DFT results

BLYP run on Ni3Pd3Si2 in Pmmm, orthorhombic finished: ΔEf = -0.22 eV/atom
DFT (PBE) run on BaSrTi2O6 in I4mm finished: electron effective mass = 0.64 m0
DFT (PBE) run on L10 CuAu in P4/mmm, tetragonal, -2% (001) biaxial strain (remark: doubtful: the k-mesh, or the interpolation on it, may be too coarse) finished: energy relative to the unstrained structure = 3.538 meV/atom, mean in-plane stress (negative in compression) = -1.757 GPa
DFT (PBE) run on CaH2 in P42/mnm finished: total energy with respect to the Pnma structure = 110.9 meV/atom
mBJ run on PbB2GeO6 in R-3, rhombohedral, (0001) in-plane biaxial strain of -1.5%, no out-of-plane cell relaxation finished: calculated electronic band gap = 5.28 eV
DFT (PBEsol) run on CdZnSi2O6 in Cm, monoclinic, -1.5% (010) biaxial strain finished: electron effective mass = 0.32 m0
optB88-vdW run on NiPd2CoGe4 in Pm, monoclinic, uniaxial [001] strain of +1.5%, laterally clamped finished: near-Fermi-level density of states (DOS, window half-width ≈ 0.2 eV) = 0.323 states/eV per atom
PET-OMat-S (machine-learned potential) run on AlFe2W in I4/mmm, tetragonal (remark: doubtful) finished: isotropic shear modulus μ (Hill approximation) = 49.76 GPa, Hill-averaged Young's modulus = 139.0 GPa, max. Γ phonon freq. (computed cell) = 353.5 cm^-1, Poisson's ratio νH in the Hill approximation = 0.397, longitudinal wave speed cL in a polycrystal = 5.217 km/s, polycrystalline shear wave velocity = 2.155 km/s
PW91 run on CdZnSe2 in P-4m2 (remark: without LO-TO splitting) finished: highest phonon wavenumber at q = 0 (without LO–TO splitting) = 185 cm^-1
PBE+D3(BJ) run on 1T-HfS2, -1% (0001) biaxial strain finished: energy relative to the unstrained structure = 2.511 meV/atom, mean in-plane stress (negative in compression) = -1.777 GPa
r2SCAN meta-GGA run on TlNaO in P6_3mc, hexagonal, (0001) in-plane biaxial strain of +1%, no out-of-plane cell relaxation finished: directionally averaged hole effective mass (harmonic mean) = 1.756 m0, energy relative to the unstrained structure = 1.048 meV/atom, mean in-plane stress (negative in compression) = 0.853 GPa
DFT (PBE) run on Pb4SSeTe2 in P2/m, monoclinic finished: density = 7.792 g/cc, mean nearest-neighbour distance = 3.115 Å, unit-cell edge length a = 7.762 Å, b-axis length = 4.481 Å, cell parameter along the c axis = 7.766 Å, conventional-cell β = 109.4 °
LDA (VWN) run on GaHgSe2, sheet finished: near-Fermi-level density of states (DOS, window half-width ≈ 0.2 eV) = 0.538 states/eV per atom
vdW-DF-cx run on AlSc2N3 in I-4m2, tetragonal finished: min. optical phonon freq. at Γ (imag. as negative) = 172.4 cm^-1
DFT (PBE) run on Zn2FeLa in P4/mmm, tetragonal (remark: not the ground state) finished: mean magnitude of the group velocity on the Fermi surface = 2.519 10⁵ m/s, spin polarization around the Fermi energy = -49.56 %, maximum site-projected spin moment = 2.384 Bohr magnetons
MACE-MPA-0 (machine-learned potential) run on MgHgPb3Te5 in R3m, rhombohedral finished: average volume per atom = 32.3 Å3/atom
DFT (PBE) run on gamma′-Fe4C in Pm-3m finished: near-Fermi-level density of states (DOS, window half-width ≈ 0.2 eV) = 1.023 states/eV per atom, spin polarization around the Fermi energy = -71.89 %, maximum site-projected spin moment = 2.803 Bohr magnetons, isotropic shear modulus μ (Hill approximation) = 49.89 GPa, Hill-averaged Young's modulus = 139.8 GPa, elastic constant C11 = 376.1 GPa
PBE0@PBE run on Mg3P2 in P-3m1, trigonal, +1% (0001) biaxial strain finished: calculated minimum direct band gap = 3.046 eV [experiment: unstrained Mg3P2 (Ia-3): band gap 1.6 eV (approximate value)]
DFT (PBEsol) run on Ag3In in Cmmm (remark: doubtful) finished: mean magnitude of the group velocity on the Fermi surface = 10.29 10⁵ m/s
PET-OMAD-S (machine-learned potential) run on ZrSiC2 in R3m, rhombohedral finished: ΔEf = 0.04 eV/atom
WC run on Ga2PAs in Cm, monoclinic, uniaxial [100] strain of +3%, laterally clamped finished: energy relative to the unstrained structure = 8.427 meV/atom, stress along the uniaxial loading direction (positive for tension) = 4.011 GPa
rev-vdW-DF2 run on Hf4SSe7 in P3m1, trigonal finished: average volume per atom = 24.8 Å3/atom
HSEsol run on TiHfBr5Cl3 in P1, triclinic, +3% (001) biaxial strain finished: calculated electronic band gap = 2.72 eV
HSE06 hybrid DFT run on WSeTe, sheet (remark: doubtful) finished: valence band maximum below the vacuum level = 4.94 eV